Simulation summary

## ordered AlTe0.5Se0.5 [R3m, No. 160], freestanding sheet, 1-layer-thick film
r²SCAN+rVV10 results
remark: doubtful
electron affinity: 3.6 eV

## ordered Mg0.5Cd0.5Se [Pmn21, No. 31], (1 1 0) slab, 7.6 Å thick film
HSE06@PBE results
electron affinity: 4.3 eV

## α-quartz GeO2, (0001) slab, 5.8 Å thick film
LDA results
electron affinity: 6.5 eV

## ZnBa2O3 [C2/c, No. 15], (0 0 1) slab, 12.4 Å thick film
PBEsol results
electron affinity: 1.7 eV

## ordered W0.5Mo0.5S2 [C2/m, No. 12], freestanding sheet, 2-layer
PBE+D3(BJ) results
electron affinity: 4.1 eV

## BN [Fmm2, No. 42], freestanding sheet, 2-layer
rev-vdW-DF2 results
electron affinity: 1.8 eV
measured: BN (cubic, F-43m): electron affinity -0.3 eV

## Cd2SeTe [P3m1], (11-20) surface, 6.8 Å film
PBE results
electron affinity: 4.0 eV

## C [Fd-3m], (111) surface, 10.3 Å film, hydrogen-capped
MS2 results
electron affinity: 0.6 eV

## rock-salt RbF [Fm-3m, No. 225], (0 0 1) slab, 17.2 Å thick film
PBEsol results
electron affinity: 0.7 eV

## BiSbSeTe2 [C2/m, No. 12], freestanding sheet, 1-layer-thick film
HSE06@PBE results
electron affinity: 4.2 eV

## HgAs2O6 [P-31m, No. 162], (11-20) slab, 5.0 Å thick film
PBEsol results
electron affinity: 4.7 eV

## PbSe, (001) film, about 9 Å thick, with Sn for the outermost Pb
LDA results
electron affinity: 4.3 eV